DFT results

## amorphous-phase InGaZnO4, Zn atom (bonded to 5 O; 3.81 Å from the defect) at interstitial H (charge +1; as a hydroxyl; nearest metals Zn at 2.3 Å, Zn at 2.5 Å, In at 2.5 Å, In at 2.6 Å and In at 2.8 Å)
DFT (r2SCAN) results
remark: not checked against measurements; a learned potential made the glass; without the cell's charged background, about 0.2 eV higher per unit of positive charge; with the core hole its sign may differ
Zn 1s BE shift (initial state only) vs. mean Zn BE of the defect-free film: -0.06 eV
change in the atom's initial-state Zn 1s binding energy on introducing the defect: 0.01 eV

## splitting of a free GeClI2 molecule into neutral GeClI and I fragments
CCSD(T)//ωB97X-D3(BJ) results
remark: not checked against measurements
energy required to break the bond at T = 0 K: 0.87 eV

## CF/Rh(111), clean surface, not dissociated, surface concentration 1.01E14 cm-2
r2SCAN+rVV10 results
substrate deformation energy E_def,sub: 0.17 eV
ΔE_def of the adsorbate: 0.04 eV
E_int between the deformed adsorbate and surface: -5.70 eV
dispersion component of the adsorption energy from the nonlocal correlation functional: -0.18 eV
change in zero-point energy upon adsorption: 0.09 eV
highest harmonic wavenumber of the adsorbate: 1157 1/cm

## gaseous WOCl4(PMe3), name: tetrachlorooxo(trimethylphosphine)tungsten
B2GP-PLYP-D3(BJ)//ωB97X-D3(BJ) results
remark: not checked against measurements
vertical IE: 9.61 eV
adiabatic ionization energy (cation is a weakly bound complex of fragments): 8.52 eV
vertical EA: 2.67 eV
electron affinity E(optimized neutral) − E(optimized anion): 3.09 eV
vertical electron detachment energy of the anion: 3.35 eV

## clean Cu(111), full inhibitor layer of HCOOH (bound by HCOOH → CHO2* + ½ H2), 1.48 nm² surface unit cell, packing density 6.7 molecules/nm²
r2SCAN+rVV10 results
average oxygen–copper distance for the bonds that attach the adsorbate to the surface: 2.06 Å
mean Bader charge of the largest adsorbed fragment of a molecule: -0.64 e
change in surface dipole moment per simulation cell from the uninhibited surface (positive when its positive end faces outward): 0.84 e Å

## Cr(CO)6 on the 2×1 reconstructed Si(100) surface terminated by one H per dimer atom, not dissociated, surface concentration 0.85E14 cm-2
r2SCAN+rVV10 results
net QTAIM charge of the adsorbate: -0.05 e
vacuum level shift ΔE_vac due to adsorption: 0.00 eV

## the reaction Ti(C6H6)2* → Ti(cyclo[CCHCHCHCHCH])(C6H6)* + H* on Si-terminated C54-TiSi2(111)
RPBE//rev-vdW-DF2 results
remark: this method puts whole depositions too far uphill
ΔE of reaction with adsorbates at infinite separation: -0.19 eV

## fcc-Cu(111)/bcc-Ta(110)/fcc-Cu(111) double interface enclosing 7 atomic planes of Ta, films in order from the bottom, supercell of 14/10/14 surface cells, strained ≤ 2.1% to match, close-packed rows of each film at 9° then 9° to those of the film below, no misorientation between the two leads
DFT (r2SCAN) results
remark: an idealized interface
interplanar spacing across the interface between Ta and the upper Cu: 2.32 Å
shortest Ta–Cu bond length at the upper Ta/Cu interface: 2.53 Å

## fragmentation of Ru(10-11)-bound BN(C(CH3)(NCH3))(CH3) into adsorbed atomic boron and adsorbed N,N'-dimethylacetamidinate (Me-amd), Me-amd: N,N'-dimethylacetamidinate
RPBE//rev-vdW-DF2 results
remark: not checked against measurements
ΔE of reaction with adsorbates at infinite separation: 0.50 eV

## molybdenum (Im-3m, no. 229), ruthenium as a solute on the (110) face, surface: vicinal (5 4 -1) (no reconstruction), step-edge direction: [1-11], terrace width: 11.5 Å, coverage: 1 Ru per 8.1 Å of step, Ru site: terrace adatom
DFT-PBEsol results
z − z(unrelaxed terrace): 1.69 Å
closest Ru-Mo contact: 2.36 Å

## methylated silica glass (SiCOH) with three Si atoms for every two methyl groups (simulation cell Si27C18O45H54), one Ne atom, min.-energy site, 1 cell, d(center–nearest atom) = 2.35 Å in pristine glass, min. contact d(Ne···H) = 2.49 Å
r2SCAN+rVV10 results
remark: not checked against measurements; the glass is a bond-switching model
solution energy E_sol (gas-phase reference, negative = bound): -0.12 eV
zero-point correction to the dissolution energy: 0.01 eV

## Ta_Mo defect in a free-standing 2H-MoS2 monolayer
rev-vdW-DF2 results
charge state with the lowest formation energy at midgap E_F: -1 e